RbNa2LaI6 (R3) by DFT-r2SCAN => volume 44.7 Å³ per atom
CoAg7 (Fmmm) by DFT-PBEsol => magnetic moment 0.00 μB per atom
Mg2NbPd3 (P4/mmm) by DFT-HSE06 => density of states within about 0.4 eV of the Fermi level 0.347 states/eV per atom
Sc4SSeTe4 (Pm) by r2SCAN+D3(BJ) (remark: doubtful) => electron effective mass 0.59 electron masses
CdO (cadmium(II) oxide) (R3m), uniaxially strained by -1% along [0001] by DFT-PBEsol => lowest optical phonon at the zone centre (negative if imaginary) 44.40 cm⁻¹
Be2SSe (P-4m2), uniaxially strained by +0.8% along [110] by DFT-r2SCAN => energy relative to the unstrained cell 0.344 meV/atom, uniaxial stress, positive in tension 0.932 GPa
Au4Al3 (I4/mmm), +5.4% shear strain between [110] and [001] by DFT-r2SCAN (remark: without LO-TO splitting) => highest zone-center phonon 349 cm⁻¹
LiMn2IO6 (R3) by DFT-HSE06 => magnetic moment 0.20 μB per atom
GeSSe (I212121) by DFT-r2SCAN => bulk modulus 22 GPa
CsRbOsO2F4 (Cm), +3% biaxial strain parallel to (001), zero out-of-plane strain by DFT-PBEsol => lowest optical phonon at the zone centre (negative if imaginary) 37.89 cm⁻¹
YCuPdIn (F-43m) by PET-OMat-S (machine-learned potential) => volume 19.2 Å³ per atom
SrAl (Pm-3m) by TM (remark: doubtful) => density of states within about 0.2 eV of the Fermi level 0.610 states/eV per atom, mean Fermi velocity 6.665 10⁵ m/s
BAl3P3As (Pmm2) by PET-OMat-S (machine-learned potential) => lowest optical phonon at the zone centre (negative if imaginary) 83.30 cm⁻¹, mean lattice thermal conductivity at 300 K 22.56 W/(m K), mean lattice thermal conductivity at 300 K with a single isotope of each element 22.64 W/(m K)
Mg2STe (I-42d) by DFT-HSE06 (remark: doubtful: it includes the strain energy of another functional's geometry) => energy relative to the P3m1 structure -33.29 meV/atom
Na4ZnAs2 (R-3m) by DFT-PBEsol => lowest optical phonon at the zone centre (negative if imaginary) 35.08 cm⁻¹
InAl3P2Sb2 (Cm), +1% (001) biaxial strain by DFT-r2SCAN => lowest optical phonon at the zone centre (negative if imaginary) 57.51 cm⁻¹